Relaxed structures from a DFT study of interstitial H near the interface of SiO2 on 4H-SiC(11-20)

They can include metastable forms and reference structures, such as a clean host or a free molecule. Learned potentials proposed many of the starting structures, and made any amorphous part.

A periodic cell (C80H4O57Si106), relaxed in r2SCAN:
247
Lattice="10.6618 0 0 0 10.0772 0 0.455 0.5969 26.1351" pbc="T T T"
C 8.125 2.127 0.513
Si 2.825 0.174 0.622
C 2.847 2.094 0.58
C 6.438 9.534 0.602
Si 8.14 0.225 0.702
Si 4.594 5.203 0.712
C 4.575 7.093 0.652
C 10.073 7.234 0.729
Si 6.367 7.638 0.653
Si 1.042 2.647 0.762
Si 6.351 2.738 0.761
C 0.956 4.544 0.772
C 6.359 4.609 0.807
Si 9.944 5.365 0.776
C 1.108 9.527 0.751
Si 1.199 7.682 0.879
Si 9.045 2.741 2.13
Si 0.148 0.183 2.22
Si 5.472 0.162 2.156
Si 3.721 2.681 2.182
C 3.709 4.565 2.234
C 7.294 7.12 2.213
Si 3.743 7.725 2.246
Si 9.071 7.783 2.225
C 3.698 9.629 2.194
C 9.036 9.67 2.22
C 5.486 2.05 2.251
C 0.144 2.067 2.257
C 9.051 4.632 2.26
Si 1.935 5.174 2.283
Si 7.273 5.236 2.3
C 2.006 7.044 2.364
Si 2.827 0.177 3.749
C 2.821 2.069 3.74
C 8.161 2.097 3.715
C 6.382 9.625 3.72
Si 8.154 0.204 3.754
Si 1.039 2.689 3.792
Si 6.377 2.691 3.778
C 1.043 4.571 3.813
C 6.375 4.582 3.806
Si 4.603 5.208 3.778
Si 9.936 5.222 3.8
C 4.637 7.109 3.771
C 9.94 7.124 3.776
Si 1.062 7.729 3.819
Si 6.405 7.742 3.759
C 1.053 9.619 3.761
Si 0.162 0.175 5.309
Si 5.493 0.174 5.284
C 0.159 2.066 5.326
C 5.493 2.067 5.311
Si 3.713 2.69 5.296
Si 9.046 2.7 5.289
C 3.715 4.58 5.315
C 9.046 4.587 5.326
Si 1.94 5.209 5.336
Si 7.27 5.215 5.33
C 1.949 7.106 5.344
C 7.28 7.111 5.305
Si 3.727 7.731 5.307
Si 9.052 7.741 5.312
C 3.716 9.62 5.295
C 9.042 9.632 5.296
Si 2.83 0.173 6.845
Si 8.159 0.177 6.841
C 2.828 2.067 6.844
C 8.159 2.071 6.836
C 4.613 7.105 6.842
C 9.943 7.11 6.85
Si 6.388 7.732 6.841
C 6.382 9.62 6.831
Si 1.05 2.69 6.868
Si 6.38 2.69 6.852
C 1.052 4.579 6.87
C 6.382 4.58 6.86
Si 4.607 5.209 6.854
Si 9.939 5.213 6.859
Si 1.058 7.732 6.868
C 1.051 9.62 6.852
C 0.164 2.068 8.414
C 5.495 2.063 8.39
Si 3.715 2.685 8.394
Si 9.05 2.69 8.386
C 3.719 4.575 8.392
C 9.051 4.579 8.39
Si 1.944 5.208 8.405
Si 7.275 5.208 8.391
C 1.949 7.105 8.4
C 7.28 7.104 8.378
Si 3.724 7.729 8.378
Si 9.055 7.731 8.386
C 3.716 9.617 8.39
C 9.048 9.619 8.381
Si 5.494 10.247 8.38
Si 0.164 10.252 8.397
C 2.827 2.061 9.937
C 8.165 2.063 9.927
Si 6.381 2.682 9.934
C 1.059 4.578 9.945
C 6.388 4.573 9.926
Si 4.611 5.2 9.929
Si 9.947 5.206 9.922
C 4.619 7.099 9.904
C 9.953 7.102 9.921
Si 1.062 7.731 9.934
Si 6.397 7.725 9.914
C 1.048 9.621 9.94
C 6.382 9.613 9.922
Si 2.826 10.248 9.941
Si 8.161 10.246 9.923
Si 1.055 2.688 9.968
C 7.313 7.092 11.443
Si 3.729 7.727 11.426
C 5.485 2.057 11.464
C 10.841 2.081 11.542
Si 3.708 2.67 11.494
Si 9.06 2.681 11.469
C 3.718 4.558 11.464
C 9.063 4.571 11.454
Si 1.952 5.206 11.483
Si 7.285 5.193 11.456
C 1.956 7.105 11.467
Si 9.081 7.731 11.458
C 3.708 9.614 11.492
C 9.05 9.617 11.46
Si 5.481 10.245 11.463
Si 10.829 10.263 11.488
C 4.684 7.036 12.887
Si 6.417 7.726 12.947
C 8.126 2.034 12.981
Si 6.364 2.653 13.017
C 6.394 4.549 12.994
C 1.09 4.612 13.049
Si 4.619 5.162 12.983
Si 9.963 5.217 12.973
C 9.976 7.105 13.007
Si 1.091 7.756 13.011
C 1.041 9.633 13.028
C 6.354 9.6 12.994
Si 8.127 10.216 12.993
C 2.859 2.074 13.058
Si 1.102 2.712 13.129
Si 2.814 10.268 13.063
Si 3.834 7.657 14.345
Si 8.992 2.711 14.442
C 5.508 2 14.54
C 9.04 4.593 14.487
Si 7.281 5.228 14.49
C 7.28 7.107 14.514
C 2.072 7.199 14.534
Si 9.049 7.683 14.532
C 3.777 9.471 14.538
C 9.025 9.539 14.488
Si 10.74 10.222 14.534
C 10.73 2.036 14.614
C 3.73 4.625 14.592
Si 1.966 5.319 14.576
Si 5.487 10.218 14.567
Si 3.711 2.64 14.703
H 6.035 2.358 15.432
H 8.532 9.924 15.39
O 6.343 4.836 15.807
O 0.955 5.057 15.823
O 4.814 7.002 15.751
O 6.171 9.388 15.848
Si 10.014 5.3 15.928
O 9.707 6.915 15.868
O 3.197 9.303 15.898
O 0.646 9.486 15.874
O 3.016 2.18 15.998
O 8.416 2.342 15.961
O 0.293 2.438 16.015
Si 4.768 5.219 15.97
Si 6.392 7.788 15.98
Si 1.816 8.379 15.988
Si 9.652 2.803 16.952
O 9.572 4.428 17.233
O 6.96 7.423 17.448
O 1.64 7.563 17.363
O 4.313 4.979 17.476
O 9.642 2.06 18.35
Si 7.17 8.125 18.926
Si 4.529 4.409 18.975
Si 1.714 7.82 18.956
O 8.602 8.891 18.954
O 5.853 9.046 19.096
O 3.928 2.949 19.192
O 3.281 8.13 19.197
O 6.106 4.359 19.32
O 0.609 8.946 19.335
O 3.818 0.456 19.576
Si 4.412 9.083 19.83
Si 9.302 2.131 19.922
O 1.41 6.517 19.874
O 3.788 5.409 19.984
Si 9.82 9.23 19.998
O 7.751 2.486 20.142
Si 3.315 1.834 20.166
O 1.713 2.013 20.22
O 7.201 7.117 20.17
O 9.658 0.675 20.482
Si 6.865 3.739 20.616
O 10.172 3.216 20.739
Si 2.467 5.749 20.844
Si 1.005 2.991 21.297
O 7.744 4.897 21.302
O 1.753 4.422 21.403
O 9.711 8.407 21.375
O 4.597 8.678 21.385
Si 7.179 6.371 21.606
O 3.734 1.874 21.731
O 5.814 3.305 21.739
O 3.005 6.665 22.074
O 5.658 6.391 22.17
Si 4.416 7.413 22.383
Si 5.005 2.251 22.634
O 1.038 2.309 22.778
O 8.123 7.008 22.752
Si 8.993 8.368 22.817
O 5.905 0.962 22.955
O 7.987 9.59 23.122
Si 7.188 0.684 23.903
O 8.088 2.038 23.918
O 4.448 7.95 23.901
O 4.541 2.915 24.021
O 10.06 3.776 24.039
O 10.151 8.303 23.953
Si 0.879 3.139 24.156
O 2.24 4.036 24.338
O 7.614 4.574 24.426
Si 8.662 3.312 24.737
Si 3.657 3.681 25.116
Si 3.99 8.374 25.378
Si 10.328 8.993 25.397
O 6.489 10.484 25.367
O 4.34 5.108 25.525
Si 7.792 5.805 25.497
O 7.474 7.43 25.459
O 0.996 9.965 25.521
O 3.896 10.011 25.483
O 9.176 10.128 25.518
O 0.783 2.461 25.63
H 6.034 2.897 25.732
O 9.402 5.66 25.673
O 2.503 7.757 25.696
H 1.939 5.538 26.038

A periodic cell (C160H9O114Si212, charge +1), relaxed in HSE06:
495
Lattice="10.6618 10.0772 0 -10.6618 10.0772 0 0.455 0.5969 26.1351" pbc="T T T"
C -2.561 12.195 0.541
C 8.105 12.192 0.543
C -4.25 9.523 0.614
C 6.415 9.522 0.622
Si -7.863 10.232 0.633
Si 2.798 10.235 0.64
C -7.831 12.155 0.59
C 2.823 12.156 0.604
Si 4.57 5.192 0.737
C -6.112 7.077 0.667
C 4.551 7.08 0.671
C -0.611 7.222 0.749
Si -4.32 7.622 0.672
Si 6.343 7.624 0.678
Si -2.548 10.29 0.726
Si 8.118 10.288 0.73
Si 4.573 15.266 0.738
Si 1.026 2.636 0.776
C 0.936 4.532 0.792
C -4.325 4.596 0.838
Si -0.739 5.353 0.802
C -9.584 9.514 0.76
C 1.078 9.515 0.762
Si 1.022 12.714 0.782
Si -4.334 12.806 0.783
Si 6.332 12.803 0.785
C 0.934 14.61 0.796
C -4.328 14.675 0.837
Si -0.74 15.431 0.804
C -0.612 17.299 0.752
Si 1.175 7.672 0.901
Si 1.175 17.748 0.902
Si -1.639 2.728 2.148
Si -1.643 12.806 2.148
Si 0.127 0.171 2.233
C -3.391 7.109 2.23
C 7.272 7.108 2.234
Si -1.615 7.772 2.241
C -6.989 9.616 2.205
C 3.674 9.617 2.208
C -1.649 9.659 2.238
C 9.016 9.658 2.242
Si -5.214 10.225 2.166
Si 0.124 10.248 2.232
Si 5.449 10.225 2.171
Si -6.964 12.744 2.193
Si 3.698 12.745 2.197
Si -1.614 17.849 2.244
C 0.123 2.055 2.27
C -1.634 4.62 2.282
C 3.684 4.551 2.253
Si -3.41 5.225 2.322
Si 1.912 5.16 2.299
Si -6.942 7.712 2.258
Si 3.719 7.713 2.26
C -5.201 12.112 2.267
C 0.117 12.132 2.272
C 5.462 12.113 2.271
C 3.685 14.628 2.255
C -1.635 14.697 2.284
Si 1.913 15.239 2.301
Si -3.412 15.302 2.323
C 1.985 7.031 2.382
C 1.985 17.109 2.384
C -4.305 9.615 3.729
C 6.358 9.615 3.733
C -7.868 12.135 3.749
C 2.794 12.135 3.75
C -2.529 12.164 3.728
C 8.136 12.164 3.73
Si 1.014 2.678 3.802
C -4.312 4.571 3.824
C 1.017 4.559 3.828
Si -0.749 5.212 3.814
Si 4.579 5.197 3.79
C -6.048 7.098 3.782
C -0.744 7.113 3.789
C 4.615 7.097 3.783
Si -4.281 7.731 3.77
Si 1.037 7.718 3.829
Si 6.381 7.731 3.773
C -9.633 9.608 3.773
C 1.028 9.608 3.77
Si -7.861 10.243 3.756
Si 2.801 10.243 3.756
Si -2.535 10.271 3.764
Si 8.128 10.271 3.768
Si -4.311 12.757 3.788
Si 1.013 12.756 3.801
Si 6.353 12.758 3.791
C -4.313 14.648 3.823
C 1.018 14.637 3.829
Si -0.749 15.289 3.815
Si 4.58 15.276 3.79
C -0.743 17.191 3.792
Si 1.038 17.796 3.832
Si 0.135 0.166 5.314
C 0.13 2.056 5.335
Si -1.642 2.691 5.298
C -1.642 4.577 5.338
C 3.688 4.57 5.325
Si -3.417 5.206 5.341
Si 1.915 5.2 5.343
C -3.405 7.102 5.314
C 7.258 7.102 5.316
Si -6.96 7.722 5.313
Si -1.636 7.732 5.318
Si 3.702 7.721 5.311
C -6.973 9.612 5.3
C -1.647 9.623 5.302
C 3.692 9.61 5.299
C 9.016 9.623 5.308
Si -5.198 10.242 5.285
Si 0.134 10.243 5.31
Si 5.466 10.242 5.289
C -5.199 12.134 5.319
C 0.129 12.133 5.331
C 5.466 12.134 5.323
Si -6.977 12.757 5.3
Si -1.644 12.768 5.294
Si 3.688 12.759 5.297
C 3.69 14.649 5.325
C -1.641 14.655 5.338
Si -3.417 15.283 5.339
Si 1.917 15.279 5.344
Si -1.635 17.809 5.321
C 1.926 7.096 5.353
C 1.926 17.174 5.356
C -6.074 7.098 6.847
C 4.59 7.096 6.845
Si -4.3 7.724 6.842
Si 6.363 7.725 6.845
C -4.309 9.613 6.83
C 6.355 9.613 6.837
Si -7.862 10.242 6.842
Si -2.533 10.247 6.837
Si 2.802 10.242 6.838
Si 8.131 10.247 6.844
C -7.865 12.136 6.848
C -2.535 12.141 6.837
C 2.799 12.136 6.839
C 8.13 12.14 6.844
Si 1.02 2.682 6.87
C -4.307 4.572 6.871
C 1.024 4.571 6.876
Si -0.749 5.206 6.862
Si 4.582 5.201 6.855
C -0.744 7.102 6.854
Si 1.032 7.724 6.868
C -9.639 9.613 6.857
C 1.025 9.613 6.851
Si -4.312 12.76 6.851
Si 1.022 12.761 6.863
Si 6.353 12.76 6.858
C -4.306 14.65 6.868
C 1.026 14.649 6.877
Si -0.747 15.285 6.863
Si 4.582 15.281 6.857
C -0.743 17.181 6.858
Si 1.032 17.802 6.873
C 0.133 2.062 8.418
Si -1.643 2.685 8.388
C -1.639 4.573 8.393
C 3.691 4.568 8.394
Si -3.414 5.203 8.395
Si 1.917 5.202 8.402
C -3.408 7.098 8.379
C 1.925 7.098 8.399
C 7.256 7.1 8.383
Si -6.964 7.722 8.379
Si -1.635 7.725 8.381
Si 3.699 7.721 8.37
C -6.976 9.612 8.384
C -1.644 9.614 8.375
C 3.69 9.609 8.381
C 9.019 9.615 8.386
Si -5.199 10.241 8.371
Si 0.132 10.246 8.384
Si 5.465 10.242 8.377
C -5.202 12.135 8.387
C 0.13 12.139 8.404
C 5.465 12.135 8.399
Si -6.978 12.756 8.39
Si -1.644 12.764 8.378
Si 3.687 12.759 8.376
C 3.693 14.648 8.394
C -1.637 14.652 8.393
Si -3.411 15.283 8.39
Si 1.919 15.282 8.404
C 1.923 17.178 8.405
Si -1.632 17.804 8.388
Si 0.133 20.323 8.395
C -4.302 4.568 9.934
C 1.03 4.572 9.942
Si -0.745 5.202 9.917
Si 4.588 5.197 9.917
C -6.069 7.096 9.906
C -0.735 7.097 9.914
C 4.598 7.092 9.896
Si -4.294 7.72 9.908
Si 1.032 7.725 9.921
Si 6.372 7.724 9.911
C -9.644 9.618 9.938
C -4.311 9.61 9.908
C 1.018 9.617 9.926
C 6.352 9.612 9.923
Si -7.867 10.24 9.926
Si -2.536 10.242 9.905
Si 2.793 10.241 9.913
Si 8.131 10.243 9.92
C -7.869 12.133 9.939
C -2.538 12.138 9.915
C 2.792 12.13 9.905
C 8.132 12.136 9.933
Si -4.314 12.759 9.918
Si 1.019 12.764 9.943
Si 6.352 12.758 9.939
C -4.299 14.65 9.926
C 1.033 14.652 9.945
Si -0.74 15.283 9.918
Si 4.585 15.277 9.928
C -0.734 17.178 9.924
Si 1.037 17.805 9.934
Si 1.02 2.684 9.963
C -1.629 4.569 11.45
C -3.377 7.09 11.432
C 7.287 7.099 11.446
Si -6.955 7.715 11.433
Si -1.612 7.727 11.443
Si 3.701 7.714 11.403
C -1.648 9.614 11.438
Si -5.211 10.244 11.438
Si 3.67 12.749 11.434
Si -1.65 12.762 11.446
Si -3.4 15.277 11.447
C 0.143 2.078 11.542
Si -1.641 2.683 11.47
C 3.691 4.558 11.457
Si -3.405 5.195 11.458
Si 1.923 5.204 11.467
C 1.931 7.1 11.456
C -6.981 9.612 11.468
C 3.681 9.597 11.46
C 9.016 9.619 11.46
Si 5.446 10.246 11.453
Si 0.122 10.256 11.457
C -5.208 12.136 11.452
C 5.446 12.134 11.484
C 0.119 12.154 11.502
Si -6.981 12.75 11.475
C 3.695 14.632 11.464
C -1.624 14.651 11.452
Si 1.93 15.285 11.477
C 1.933 17.18 11.466
Si -1.602 17.81 11.457
Si 0.135 20.335 11.481
C -6.008 7.03 12.899
C 4.657 7.034 12.879
Si -4.27 7.724 12.938
Si 6.39 7.733 12.945
C 2.737 12.097 12.917
C 1.065 4.616 13.034
Si -0.726 5.223 12.957
Si 4.599 5.163 12.963
C -0.713 7.106 12.988
Si 1.053 7.746 12.986
C -9.645 9.634 13.019
C -4.34 9.605 12.959
C 0.996 9.616 12.996
C 6.309 9.617 12.995
Si -2.567 10.213 12.965
Si 2.759 10.22 12.989
Si 8.09 10.223 12.986
Si -7.869 10.26 13.017
C -2.564 12.112 12.972
C 8.084 12.116 12.993
Si -4.316 12.737 12.986
Si 6.33 12.754 13.036
C -4.291 14.631 12.986
C 6.375 14.637 13.015
Si 4.596 15.228 13.003
Si -0.713 15.301 12.965
C -0.701 17.187 13.006
Si 1.088 17.829 13.015
Si 1.054 2.718 13.111
C -7.838 12.16 13.058
Si 1.018 12.795 13.053
C 1.08 14.695 13.052
Si 3.8 7.659 14.321
Si -1.694 2.731 14.439
Si -6.787 7.682 14.397
Si 3.568 12.664 14.437
Si -1.684 12.791 14.426
C -1.635 4.609 14.467
Si -3.384 5.296 14.489
C 7.252 7.114 14.511
C -3.401 7.154 14.492
C 2.044 7.207 14.523
Si -1.644 7.695 14.511
C -6.923 9.528 14.488
C 3.72 9.478 14.511
C 8.98 9.54 14.473
C -1.667 9.55 14.454
Si -5.182 10.218 14.531
Si 0.035 10.219 14.492
Si 10.693 10.218 14.511
C -5.176 12.094 14.519
C -1.64 14.673 14.477
Si -3.4 15.314 14.478
C 2.09 17.292 14.539
Si -1.635 17.76 14.523
C 0.045 2.038 14.611
C 3.699 4.615 14.595
Si 1.926 5.333 14.554
Si 5.436 10.205 14.566
C 0.059 12.114 14.576
C 5.356 12.101 14.57
Si -6.921 12.767 14.593
C 3.723 14.565 14.589
Si 1.995 15.404 14.598
H -2.166 9.926 15.354
H 8.5 9.928 15.379
H -4.631 12.447 15.401
H 2.878 12.138 15.633
O 4.775 7.009 15.738
O -5.897 7.279 15.739
O -4.235 4.996 15.849
O 0.939 5.056 15.807
O -0.959 6.926 15.834
O 3.113 9.382 15.84
O 6.115 9.388 15.842
O -7.603 9.525 15.793
O -4.442 9.474 15.803
O 0.598 9.499 15.845
O -4.348 14.927 15.791
O 0.953 15.144 15.818
Si -0.668 5.314 15.904
O 5.462 12.752 15.864
Si -0.652 15.383 15.908
O -0.979 16.989 15.854
O 0.567 19.547 15.86
O 0.285 2.424 16.001
Si 4.749 5.242 15.97
Si -4.358 7.83 15.963
Si 6.363 7.793 15.98
Si 1.766 8.396 15.969
O -7.598 12.352 16.002
O -2.207 12.409 15.956
O 8.418 12.426 15.953
O 0.337 12.518 15.958
Si 4.988 14.345 15.99
Si 1.794 18.496 15.96
H -7.707 11.413 16.213
Si -1.022 2.815 16.944
Si -0.965 12.879 16.926
O -1.089 4.437 17.207
O -1.068 14.495 17.206
O 6.917 7.447 17.45
O -3.714 7.509 17.417
O 1.623 7.599 17.351
O 4.36 14.664 17.425
O 1.678 17.718 17.354
O 4.288 4.962 17.462
O -1.036 2.089 18.347
O -0.927 12.145 18.324
Si -3.501 8.127 18.913
Si 7.125 8.137 18.939
Si 4.5 4.406 18.975
Si 1.691 7.811 18.956
O -2.073 8.903 18.974
O 8.56 8.885 18.974
Si 4.537 14.375 18.997
Si 1.699 17.922 18.956
O 5.807 9.057 19.105
O 3.269 8.073 19.192
O -4.819 9.035 19.152
O -6.778 13.024 19.161
O -7.413 8.167 19.254
O 0.594 8.937 19.342
O 3.989 12.915 19.324
O -4.592 14.431 19.314
O 0.566 19.02 19.322
O 6.095 14.427 19.387
O 3.7 10.458 19.631
O -6.828 10.559 19.579
O 1.382 16.599 19.834
Si -1.375 2.137 19.922
O 1.381 6.501 19.859
Si 4.372 9.039 19.852
Si -6.26 9.101 19.87
Si -1.335 12.227 19.884
O 3.713 15.446 19.85
O 3.751 5.395 19.977
Si -0.855 9.242 20.006
O -2.885 12.608 20.04
Si -0.873 19.305 20.004
O -3.436 7.077 20.125
O 1.713 2.006 20.247
O 7.137 7.121 20.171
Si -7.347 11.923 20.186
O 7.743 12.562 20.173
Si 3.295 11.841 20.275
O 1.708 12.095 20.273
O -1.008 10.775 20.455
O 9.641 10.754 20.46
Si -3.787 13.818 20.587
O -0.495 3.208 20.738
O -0.493 13.313 20.722
Si 6.851 13.799 20.675
Si 2.434 5.743 20.841
Si 2.453 15.823 20.781
Si 0.99 2.986 21.313
Si 0.987 13.096 21.315
O -2.934 14.991 21.274
O 1.728 4.419 21.404
O -2.946 4.886 21.358
O -0.947 8.454 21.4
O 4.575 8.641 21.399
O -6.103 8.728 21.431
O 1.742 14.518 21.39
O -0.963 18.5 21.39
Si -3.488 6.382 21.584
Si -3.514 16.452 21.607
O -6.914 11.989 21.737
O -4.794 13.336 21.725
O 3.72 11.857 21.827
O 5.786 13.339 21.774
O 3.017 16.733 21.998
O -5.014 6.431 22.129
O 2.978 6.649 22.07
O 5.635 6.373 22.189
Si -6.266 7.423 22.378
Si 4.388 7.386 22.404
Si -5.641 12.341 22.649
O -2.556 7.034 22.725
Si 4.998 12.293 22.694
O -2.565 17.096 22.739
O 1.02 2.316 22.793
Si -1.683 8.385 22.83
O 1.009 12.425 22.794
Si -1.681 18.443 22.831
O -4.774 11.042 23
O 5.911 11.02 23.011
O -2.689 9.601 23.149
O 7.987 9.588 23.153
O -6.269 7.905 23.914
O 4.404 7.924 23.919
Si -3.486 10.762 23.939
O -0.538 8.301 23.974
Si 7.197 10.749 23.951
O -2.589 12.114 23.958
O 8.088 12.104 23.963
O -6.116 13.034 24.015
O -0.533 18.366 23.974
O -0.617 3.769 24.071
O 4.527 12.979 24.062
O -0.624 13.856 24.079
Si 0.863 3.135 24.178
Si 0.858 13.228 24.185
O 2.225 4.024 24.361
O 2.224 14.11 24.37
O -3.064 4.557 24.465
O -3.068 14.642 24.463
Si -2.009 3.305 24.777
Si -2.018 13.386 24.776
Si 3.645 3.675 25.13
Si 3.637 13.746 25.148
Si -6.705 8.35 25.392
Si 3.961 8.358 25.398
Si -0.36 8.984 25.421
O -4.186 10.479 25.399
O 6.484 10.474 25.406
Si -0.36 19.055 25.42
Si -2.89 5.788 25.533
O -3.212 7.406 25.485
O 7.449 7.411 25.489
O -6.792 9.985 25.5
O 3.873 9.993 25.506
O -1.512 10.115 25.546
O 9.148 10.108 25.547
Si -2.893 15.869 25.535
O 0.769 2.451 25.646
O 4.316 5.1 25.555
O 0.967 9.955 25.555
O 0.767 12.533 25.648
O 4.321 15.168 25.556
O 0.965 20.029 25.554
O -1.282 5.641 25.705
O 2.476 7.748 25.72
O -1.286 15.722 25.708
O 2.472 17.82 25.721
H -4.652 12.971 25.751
H 6.015 12.964 25.755
H 1.915 5.529 26.058
H 1.913 15.606 26.06
